gas-phase dissociative ionization e⁻ + GaH3(NCMe) → GaH2(NCMe) + H⁺ + 2 e⁻, NCMe: acetonitrile by ωB97M-V//ωB97X-D3(BJ) (remark: not checked against measurements) → thermochemical threshold energy at 0 K 16.95 eV
electron-impact fragmentation of GaCl2Br gas into the cation GaClBr⁺ and the atomic anion Cl⁻ by CCSD(T)//ωB97X-D3(BJ) (remark: not checked against measurements) → thermochemical threshold energy at 0 K 8.55 eV
gas-phase dissociative electron attachment e⁻ + Sn(OH)(dmamp) → Sn(dmamp) + OH⁻, dmamp: 1-dimethylamino-2-methyl-2-propoxo by r²SCAN-D4//ωB97X-D3(BJ) (remark: not checked against measurements) → thermochemical threshold energy at 0 K 2.48 eV
the gas-phase dissociative ionization e⁻ + SiF2Cl2 → SiF2Cl⁺ + Cl + 2 e⁻ by PBE0-D3(BJ)//ωB97X-D3(BJ) (remark: not checked against measurements) → thermochemical threshold energy at 0 K 13.47 eV
the gas-phase dissociative ionization e⁻ + BCl2(NCO) → BCl(NCO)⁺ + Cl + 2 e⁻ by r²SCAN-D4//ωB97X-D3(BJ) (remark: not checked against measurements) → thermochemical threshold energy at 0 K 12.02 eV
gas-phase dissociative electron attachment e⁻ + SiMe(NH2)3 → Si(NH2)3 + CH3⁻ by B2GP-PLYP-D3(BJ)//ωB97X-D3(BJ) (remark: not checked against measurements) → thermochemical threshold energy at 0 K 3.98 eV
Br-atom loss on electron ionization of gaseous SiClBr2I (products: SiClBrI⁺ + Br + 2 e⁻) by ωB97M-V//ωB97X-D3(BJ) (remark: not checked against measurements) → thermochemical threshold energy at 0 K 11.21 eV
Br-atom loss on electron ionization of gaseous MoCl2Br (products: MoCl2⁺ + Br + 2 e⁻) by r²SCAN-D4//ωB97X-D3(BJ) (remark: not checked against measurements) → thermochemical threshold energy at 0 K 11.98 eV
the gas-phase dissociative ionization e⁻ + B(CF3)Cl2 → BCl2⁺ + CF3 + 2 e⁻ by ωB97M-V//ωB97X-D3(BJ) (remark: not checked against measurements) → thermochemical threshold energy at 0 K 11.61 eV
gas-phase dissociative ionization e⁻ + AlH(OiPr) → AlH⁺ + OiPr + 2 e⁻ by CCSD(T)//ωB97X-D3(BJ) (remark: not checked against measurements) → thermochemical threshold energy at 0 K 11.81 eV
dissociative electron capture by gaseous GeH(GeH3) to form the GeH⁻ anion and neutral GeH3 by PBE0-D3(BJ)//ωB97X-D3(BJ) (remark: not checked against measurements) → thermochemical threshold energy at 0 K 1.12 eV
gas-phase dissociative electron attachment e⁻ + BEtCl2 → BCl2⁻ + C2H5 by PBE0-D3(BJ)//ωB97X-D3(BJ) (remark: not checked against measurements) → thermochemical threshold energy at 0 K 3.08 eV